{"compound": "CsRb2As", "space_group": "Fm-3m", "method": "SCAN", "hole mass (harmonic mean over directions) [m_e]": 0.897}